Calculated properties

Calculations on gaseous TiCl4 (name: titanium tetrachloride) with G0W0@ωB97X-D3(BJ)//ωB97X-D3(BJ) (remark: not checked against measurements) yield an E$_B$ of occupied level 7 (numbered from the HOMO, degenerate levels grouped) of 25.8 eV.
Calculations on the Zr–N complex (Zr$_{Si}$–N$_{O}$) in alpha-quartz SiO$_2$ in No. 154 (charge +1) with DFT (r2SCAN) yield a Q_O (Bader, single atom at r = 1.6 Å from the defect centre) of -0.98 e, a Q_O (Bader, single atom at r = 2.1 Å from the defect centre) of -1.40 e, a Q_O (Bader, single atom at r = 2.2 Å from the defect centre) of -1.42 e, a Q_Si (Bader, single atom at r = 2.5 Å from the defect centre) of 3.17 e, a Q_O (Bader, single atom at r = 2.7 Å from the defect centre) of -1.61 e and a Q_Si (Bader, single atom at r = 3.2 Å from the defect centre) of 3.22 e.